an O vacancy near the interface of HfO2/SiO2 on Si(001), 0.7 Å into the amorphous SiO2 from interface 1, the upper (001) face of Si against SiO2, total charge 0, reaction: Si-Si + HF → Si-F + H-Si | HISS (remark: one path at one site in one model; an end point may not be fully relaxed; the path dips below its start; the reactants have a lower arrangement; not checked against measurements) | energy of the initial state relative to the neutral site alone and HF in the gas: -0.11 eV